TaVC (P2/m), (11-1) surface by r²SCAN+rVV10 -> surface energy 2.92 J/m²
rhombohedral hafnium nitride Hf4N3 (R3m, No. 160), (10-17) surface by DFT-r2SCAN -> surface energy 1.87 J/m²
sodalite-type Al6Ca4O12Te by DD-r²SCANH with spin-orbit coupling -> excess of the least direct gap over the band gap by DD-r2SCANH 0.00 eV
Sc3SbTe2 (R-3m) by r²SCAN+rVV10 -> density 5.60 g/cm³, energy above competing phases -1 meV/atom, cohesive energy 4.72 eV/atom, states at Fermi level 0.50 per eV per atom